Calculated properties

1. D023-ZrGa3 in I4/mmm, dilute Sn solute: DFT (r2SCAN) (remark: it replaces Ga; with a chemical potential of -0.16 eV for the replaced atom) enthalpy of solution from the pure element 0.33 eV